DFT results

GeSnS2Se2 in Pm
functional: rVV10
lowest optical phonon frequency at Γ (imaginary shown as negative): 66.99 cm-1

bismuth oxyselenide in I4/mmm, under 10 GPa pressure
functional: PBEsol
lowest optical phonon frequency at Γ (imaginary shown as negative): 79.09 cm-1